First-principles data

Formula, Case, Method, Remark, Result
Dy-doped wurtzite AlN with Dy on 4.17% of cation sites, "zero stress, one Al46Dy2N48 SQS supercell, best unconstrained minimum-energy path found for switching 48 f.u.", DFT-LDA, not checked against measurements, energy barrier for polarization reversal 85.7 meV per formula unit
Y-doped wurtzite Al0.67Sc0.33N with Y on 8.33% of cation sites, "(0001)-oriented film at -2% epitaxial strain, biaxial, one Al28Sc16Y4N48 special quasirandom structure, uniform switching through the hexagonal layered (h-BN-type) phase", DFT (PBEsol), not checked against measurements, energy barrier for polarization reversal 288.0 meV per formula unit; end-point energy difference of the switching path (final minus initial) at fixed dopant arrangement 5.5 meV per formula unit